[DFT (LDA)] WPtSi (Cmcm): formation enthalpy = -0.02 eV atom⁻¹
[DFT-r2SCAN] FeCoPd2 (Fm-3m) (remark: doubtful: it includes the strain energy of another functional's geometry): formation enthalpy = 0.10 eV atom⁻¹